Simulation summary

PBEsol + harmonic transition-state theory on rescaled r2SCAN geometries and vibrations gives F interstitial migration in tetragonal Al3Ti in I4/mmm (in the fastest direction, within the (001) plane) (remark: not checked against measurements) a log₁₀[D(100 °C)/(m² s⁻¹)] of -9.5, a log₁₀[D(400 °C)/(m² s⁻¹)] of -8.3, a log₁₀[D(800 °C)/(m² s⁻¹)] of -7.8, a diffusion activation energy Q (from the slope of the Arrhenius plot at 400 °C) of 0.20 eV and a log₁₀ of the diffusivity prefactor in m²/s at 400 °C of -6.9.